formula, symmetry, theory, compression modulus [GPa], measured
corundum-type Ti2O3, R-3c, DFT (r2SCAN), 231, "bulk modulus = 207.29 GPa (α-Al2O3 type, 300 K, adiabatic, Hill average of single-crystal constants, ultrasonic pulse)"